Calculated properties

## C<sub>4</sub>H<sub>5</sub>BrClN<sub>3</sub> (#2)
PBEsol+D3(BJ) results
remark: doubtful
electron band mass: 5.39 m₀

## PbBaF<sub>6</sub> (#148)
MN15-L results
electron band mass: 0.70 m₀

## wolframite InTaO4 (P2/c)
DFT (PBEsol) results
electron band mass: 1.02 m₀

## Zn<sub>5</sub>Pb<sub>3</sub>S<sub>6</sub>Te<sub>2</sub> (#156), on the lattice of Cd3Zn5S6Te2
HISS+SOC results
electron band mass: 0.64 m₀

## SiTe<sub>2</sub> (#140)
TASK results
electron band mass: 0.46 m₀

## MgTl2SiTeSe3 (Cm)
r2SCAN meta-GGA results
electron band mass: 0.34 m₀

## InLaS<sub>2</sub> (#166)
HSE06 hybrid DFT results
electron band mass: 1.15 m₀

## ordered Al<sub>0.5</sub>Ga<sub>0.5</sub>Se (#8), on the lattice of AlGaTe2
r2SCAN+D3(BJ) results
electron band mass: 0.19 m₀

## CHBr<sub>3</sub> (#173), at 8 GPa
r2SCAN+D3(BJ) results
electron band mass: 0.68 m₀

## PtSnZrS<sub>6</sub> (#156), +1% biaxial strain in the (0001) plane
revTPSS results
electron band mass: 0.60 m₀

## NbGaPb<sub>2</sub>O<sub>6</sub> (#225)
MS2 results
remark: doubtful
electron band mass: 0.26 m₀

## Zn2InAl3O8 (Cm)
r2SCAN meta-GGA results
electron band mass: 0.32 m₀

## CaRb<sub>2</sub>Se<sub>2</sub>O<sub>8</sub> (#166)
OFR2 results
electron band mass: 0.51 m₀

## PF<sub>3</sub> (#40)
rev-vdW-DF2 results
electron band mass: 2.12 m₀

## MgPb4S3Se2 (R3m)
DFT-LDA results
electron band mass: 0.85 m₀

## Al<sub>5</sub>InP<sub>2</sub>As<sub>4</sub> (#8)
PBEsol+D3 results
remark: doubtful
electron band mass: 0.31 m₀

## Al<sub>2</sub>Mg<sub>2</sub>Se<sub>5</sub> (#164), at 2 GPa
PBEsol+D3(BJ) results
electron band mass: 0.18 m₀

## MoMgN<sub>2</sub> (#194), +3% biaxial strain in the (0001) plane, other dimensions held
r2SCAN meta-GGA results
electron band mass: 0.55 m₀

## PtSn<sub>3</sub>S<sub>8</sub> (#164)
rev-vdW-DF2 results
electron band mass: 0.52 m₀

## GeH<sub>3</sub>Cl (#36)
r2SCAN+D3(BJ) results
electron band mass: 0.56 m₀

## PtF<sub>4</sub> (#109), +1.5% uniaxial strain along [110]
BLYP results
remark: doubtful: the cells may differ in a second way, such as a distortion that only some of them made, so their differences needn't come from the stated change
electron band mass: 4.47 m₀

## Cu<sub>2</sub>BaO<sub>2</sub> (#141), +1% uniaxial strain along [100]
optB88-vdW results
electron band mass: 0.32 m₀

## MnMg<sub>2</sub>Cl<sub>6</sub> (#12), spins ferromagnetic
r2SCAN+rVV10 results
remark: doubtful
electron band mass: 1.96 m₀

## TaLi<sub>3</sub>O<sub>4</sub> (#31), at 7.5 GPa
GLLB-SC results
electron band mass: 1.15 m₀

## NaCaCoH6 (F-43m), on the lattice of NaSrCoH6
optB88-vdW results
electron band mass: 0.74 m₀

## TlAg<sub>2</sub>CsSe<sub>2</sub> (#164)
r2SCAN meta-GGA results
electron band mass: 0.09 m₀

## Ca<sub>2</sub>CPNIBr (#6)
vdW-DF-C09 results
remark: doubtful
electron band mass: 1.57 m₀

## V<sub>2</sub>NbTaPbO<sub>11</sub> (#160), +2% biaxial strain in the (0001) plane
DFT (PBEsol) results
electron band mass: 0.90 m₀

## Lu4Sc2RhO12 (P1)
r2SCAN meta-GGA results
electron band mass: 1.21 m₀

## Ge<sub>6</sub>SSe<sub>3</sub>Te<sub>2</sub> (#156), +2% biaxial strain in the (0001) plane
DFT (PBEsol) results
remark: doubtful: the gap is so narrow that the bands may be inverted
electron band mass: 0.11 m₀

## C4H10N2O2 (Pnma), +0.8% biaxial strain in the (100) plane
r2SCAN+D4 results
electron band mass: 2.28 m₀

## AlN (Fm-3m)
HSE12 results
electron band mass: 0.38 m₀